With PBE+U, we obtain for Cr2O3 (#148) a largest local moment of 2.51 μB, a magnetization of 1.34 T and an energetic preference for ferromagnetism over the lowest-lying alternative ordering of 13 meV per magnetic atom. Experimentally, Cr2O3 (R-3c) has an ordered moment of 2.8 μB (for Cr, 4.2 K).
Calculations on Mo2CrB2H (#127) with r2SCAN yield a largest local moment of 1.49 μB, a magnetization of 0.00 T, an unsigned degree of spin polarisation at EF of 0.0 % and an energetic preference for ferromagnetism over the lowest-lying alternative ordering of -3 meV per magnetic atom.
With r2SCAN, we obtain for Ta3Co2SiC (#227) (remark: the magnetic order is undecided) a largest local moment of 1.10 μB, a magnetization of 0.26 T and an unsigned degree of spin polarisation at EF of 14 %.
With r2SCAN+rVV10, we obtain for Na2TcO3 (C2/m) a largest local moment of 1.70 μB, a magnetization of 0.00 T and an energetic preference for ferromagnetism over the lowest-lying alternative ordering of -41 meV per magnetic atom.